First-principles data

Crystal	Symmetry	Method	max. polar LO freq. [cm⁻¹]
Cu2MgRh4S8	R-3m	r²SCAN	391